r2SCAN gives tetragonal Pd-Cu-Ag compound Pd$_{2}$Cu$_{5}$Ag [I4/mmm] a reflectivity at 450 nm of 55 %, a reflectivity at 550 nm of 61 %, a reflectivity at 633 nm of 66 % and a reflectivity at 650 nm of 66 %.
r2SCAN gives Sr5Mg4Ag [P4/mmm] a reflectivity at 450 nm of 59 %, a reflectivity at 550 nm of 55 %, a reflectivity at 633 nm of 47 % and a reflectivity at 650 nm of 46 %.
r2SCAN predicts that orthorhombic Sr-Rh-Sn compound Sr$_{3}$Rh$_{2}$Sn$_{7}$ [Cmmm] has a reflectivity at 450 nm of 48 %, a reflectivity at 550 nm of 49 %, a reflectivity at 633 nm of 52 % and a reflectivity at 650 nm of 53 %.
r2SCAN gives La2PtAl6Si4 [R-3m] a reflectivity at 450 nm of 48 %, a reflectivity at 550 nm of 46 %, a reflectivity at 633 nm of 52 % and a reflectivity at 650 nm of 52 %.
r2SCAN predicts that Li2HfPd2 [I4/mmm] has a reflectivity at 450 nm of 34 %, a reflectivity at 550 nm of 53 %, a reflectivity at 633 nm of 58 % and a reflectivity at 650 nm of 59 %.
r2SCAN predicts that Hf2GaBi3 [P-4m2] has a reflectivity at 450 nm of 50 %, a reflectivity at 550 nm of 51 %, a reflectivity at 633 nm of 48 % and a reflectivity at 650 nm of 48 %.
r2SCAN predicts that monoclinic Ti$_{2}$NiP (titanium nickel phosphide) [P2$_{1}$/m] has a reflectivity at 450 nm of 50 %, a reflectivity at 550 nm of 49 %, a reflectivity at 633 nm of 48 % and a reflectivity at 650 nm of 48 %.
r2SCAN gives Sr5Si6 [Cmmm] a reflectivity at 450 nm of 38 %, a reflectivity at 550 nm of 31 %, a reflectivity at 633 nm of 28 % and a reflectivity at 650 nm of 28 %.
r2SCAN predicts that tetragonal V-Mn-Rh compound VMn$_{2}$Rh [P4/mmm] has a reflectivity at 450 nm of 53 %, a reflectivity at 550 nm of 50 %, a reflectivity at 633 nm of 49 % and a reflectivity at 650 nm of 50 %.
r2SCAN gives tetragonal SrLaPd$_{4}$Si$_{4}$ (strontium lanthanum palladium silicide) [P4/mmm] a reflectivity at 450 nm of 34 %, a reflectivity at 550 nm of 47 %, a reflectivity at 633 nm of 61 % and a reflectivity at 650 nm of 62 %.
r2SCAN gives Y3Zn11 [Immm] a reflectivity at 450 nm of 58 %, a reflectivity at 550 nm of 56 %, a reflectivity at 633 nm of 62 % and a reflectivity at 650 nm of 63 %.
r2SCAN predicts that CuBeCr4S8 [F-43m] has a reflectivity at 450 nm of 36 %, a reflectivity at 550 nm of 35 %, a reflectivity at 633 nm of 32 % and a reflectivity at 650 nm of 32 %.
r2SCAN gives monoclinic Pd-Au-Ga compound Pd$_{2}$AuGa$_{8}$ [C2/m] a reflectivity at 450 nm of 70 %, a reflectivity at 550 nm of 71 %, a reflectivity at 633 nm of 71 % and a reflectivity at 650 nm of 70 %.
r2SCAN predicts that La2PdCu3Ge4 [P-4m2] has a reflectivity at 450 nm of 49 %, a reflectivity at 550 nm of 52 %, a reflectivity at 633 nm of 49 % and a reflectivity at 650 nm of 49 %.
r2SCAN gives Ni5GeP2 [Immm] a reflectivity at 450 nm of 47 %, a reflectivity at 550 nm of 53 %, a reflectivity at 633 nm of 55 % and a reflectivity at 650 nm of 56 %.
r2SCAN gives tetragonal Y-In-Ga compound Y$_{2}$InGa$_{2}$ [P4/mbm] a reflectivity at 450 nm of 57 %, a reflectivity at 550 nm of 49 %, a reflectivity at 633 nm of 50 % and a reflectivity at 650 nm of 51 %.
r2SCAN predicts that hexagonal Y$_{2}$CuSi$_{3}$ (yttrium copper silicide) [P6/mmm] has a reflectivity at 450 nm of 42 %, a reflectivity at 550 nm of 56 %, a reflectivity at 633 nm of 56 % and a reflectivity at 650 nm of 56 %.
r2SCAN+rVV10 gives trigonal PbSn$_{2}$Se$_{3}$ (lead tin selenide) [P$\bar{3}$m1] a reflectivity at 450 nm of 64 %, a reflectivity at 550 nm of 59 %, a reflectivity at 633 nm of 58 % and a reflectivity at 650 nm of 58 %.
r2SCAN gives monoclinic NiPtP (nickel platinum phosphide) [P2$_{1}$/m] a reflectivity at 450 nm of 45 %, a reflectivity at 550 nm of 47 %, a reflectivity at 633 nm of 54 % and a reflectivity at 650 nm of 55 %.
r2SCAN predicts that Sc2CoPdC [P4/mmm] has a reflectivity at 450 nm of 43 %, a reflectivity at 550 nm of 45 %, a reflectivity at 633 nm of 45 % and a reflectivity at 650 nm of 45 %.
r2SCAN predicts that LaSn [Cmcm] has a reflectivity at 450 nm of 44 %, a reflectivity at 550 nm of 44 %, a reflectivity at 633 nm of 46 % and a reflectivity at 650 nm of 46 %.
r2SCAN gives hexagonal Sr-Pd-Zn compound SrPd$_{3}$Zn$_{2}$ [P6/mmm] a reflectivity at 450 nm of 60 %, a reflectivity at 550 nm of 59 %, a reflectivity at 633 nm of 56 % and a reflectivity at 650 nm of 57 %.
r2SCAN+rVV10 gives orthorhombic PbSe$_{3}$ (lead selenide) [Pnma] a reflectivity at 450 nm of 39 %, a reflectivity at 550 nm of 37 %, a reflectivity at 633 nm of 38 % and a reflectivity at 650 nm of 38 %.
r2SCAN predicts that La4CoIr [Cmmm] has a reflectivity at 450 nm of 46 %, a reflectivity at 550 nm of 54 %, a reflectivity at 633 nm of 61 % and a reflectivity at 650 nm of 62 %.